DFT results

According to MACE-MPA-0 (machine-learned potential), rhombohedral TaNb₂MoCo₈ intermetallic (R3m) has an enthalpy of formation of -0.13 eV per atom.

At the DFT-PBEsol level, monoclinic MnBiS₂Cl (C2/m) (remark: doubtful: the gap is so narrow that the bands may be inverted) shows a hole effective mass (harmonic mean over directions) of 0.556 m0.